Calculated properties

formula & symmetry & system & functional & remark & result & experiment \\
\hline
Cd$_2$MgO$_4$Sn & #38 & Cd$_{Mg}^{0}$ defect, 32-atom supercell, referenced to the pure elements & PBEsol+D3(BJ) & doubtful: it includes the strain energy of another functional's geometry & formation energy 3.4 eV & - \\
WMo2Ru3 & P-6m2 & neutral Mo-on-W antisite, 54-atom cell, from the pure elements & r²SCAN & - & formation energy -0.1 eV & - \\
PtSb$_2$Zr$_6$ & #157 & Pb$_{Sb}$ defect, 1 of 12 replaced & GGA-PBEsol & - & density of states within about 0.4 eV of the Fermi level 0.749 states/eV per atom & - \\
low quartz (O$_2$Si) & - & (0001) slab, 9.1 Å thick film & HSE06@PBE & - & calculated band gap 5.7 eV & bulk O2Si (quartz, P3121): band gap = 9.0 eV (approximate) \\
Mo$_5$TiV$_6$(010) surface & #65 & 12.9 Å thick film & vdW-DF3-opt2 & doubtful: it includes the strain energy of another functional's geometry & surface energy 2.9 J/m2 & - \\
BiLiSr(100) surface & #129 & 9.6 Å thick film & MVS & - & ionization energy 3.5 eV & - \\
Fe5Al6 & Immm & (001) surface, 5.9 Å film & r²SCAN & doubtful: it includes the strain energy of another functional's geometry & surface energy 1.8 J/m2 & - \\
Cd$_3$S$_3$Te$_2$Zn$_2$(010) surface & #8 & 8.3 Å thick film & r²SCAN & - & electron affinity 3.7 eV & - \\
RbZnP & P63/mmc & (11-20) surface, 8.1 Å film & HSE06 & - & calculated band gap 1.9 eV & - \\
GeNbPt(11$\bar{2}$0) surface & #187 & 12.9 Å thick film & LDA & doubtful & density of states within about 0.2 eV of the Fermi level 0.685 states/eV per atom & - \\
Co$_2$IrNi$_3$Si$_6$ & #25 & Vac$_{Ir}^{0}$ defect, 48-atom supercell, referenced to the pure elements & r2SCAN+rVV10 & doubtful: it includes the strain energy of another functional's geometry & formation energy 1.8 eV & - \\
Ti4ZnGe7 & I-4m2 & Si substituting for Ge (site 3 of 5), 7.14% Si & HSE06 & - & density of states within about 0.4 eV of the Fermi level 0.311 states/eV per atom & - \\
AlLaZn & #44 & - & r2SCAN-L & - & density of states within about 0.2 eV of the Fermi level 0.510 states/eV per atom & - \\
Ba2Au & Fd-3m & - & GGA-PBEsol & - & bulk modulus 13 GPa & - \\
Ru$_3$Sn$_7$ & #229 & Cd$_{Sn}$ defect (4-fold site), 1 of 28 replaced & GGA-PBEsol & doubtful & substitution energy 1.1 eV & - \\
Al$_2$Ga$_3$Sr$_3$ & #11 & Vac$_{Ga}^{0}$ defect (9-fold site), 32-atom supercell, referenced to the pure elements & r2SCAN+SOC & doubtful: it includes the strain energy of another functional's geometry & formation energy 1.5 eV & - \\